We ran HSE06 with spin–orbit coupling on holes in GeSi2S6 [C2/c] and found that its maximum S²σ/τ at 300 K for abs(S) ≥ 100 μV/K is 5.9 ×10¹⁰ W/(m K² s).
When a Ba/InAlAs2(001) Schottky junction is calculated with r²SCAN with HSE06 band edges (remark: this method failed a lab check: a barrier's change between two contacts on one III–V crystal; this method failed a lab check: a barrier's change between two nitrides or other such compounds on Si or Ge), the n-type SBH is 0.46 eV and the p-type SBH is 0.90 eV.
We ran r²SCAN with HSE06 band edges on a vacancy on the oxygen sublattice in CaCrO4 [I4_1/amd, No. 141] (defect formation energy minimized over growth conditions) (remark: further charges may be stable) and found that its formation energy at the VBM for charge state +2 is -2.37 eV and its formation energy at the VBM for charge state +1 is -0.54 eV.
We ran HSE06 hybrid DFT on a pair made of substitutional fluorine on the oxygen site and substitutional fluorine on the oxygen site in zircon-type ZrSiO4 (remark: F_O–F_O(0) is lower with its parts further apart; the host may rearrange around F_O–F_O(0)) and found that its association energy for neutral pair from neutral constituents (isolated defects minus complex) is 1.49 eV.